With TASK, we obtain for a Ge vacancy near the interface of SiO2 on Si0.75Ge0.25(110) strained to Si (6.8 Å into the Si0.75Ge0.25 from interface 1, at a site bonded to 1 Ge + 3 Si) (remark: one site in one model; a nearby site is lower; a lower state of another sort isn't counted; the same calculation in HSE06 missed its lab check) an E_t − E_v (0/-1), Si0.75Ge0.25 of 0.32 eV and an E_t − E_v (-1/-2), Si0.75Ge0.25 of 0.34 eV.
With DFT-HSE06, we obtain for a Si vacancy near the interface of pseudomorphic Si on Si0.75Ge0.25(001) (7.4 Å into the Si from interface 1, at a site bonded to 4 Si) (remark: one site in one model; this method missed its lab check) an E_t − E_v (0/-1), Si0.75Ge0.25 of 0.53 eV, an E_c − E(0/-1), Si0.75Ge0.25 of 0.48 eV, a (0/-1) charge transition level above the Si VBM of 0.69 eV, an E_c − E(0/-1), Si of 0.29 eV, an E_t − E_v (-1/-2), Si0.75Ge0.25 of 0.77 eV and an E_c − E(-1/-2), Si0.75Ge0.25 of 0.24 eV.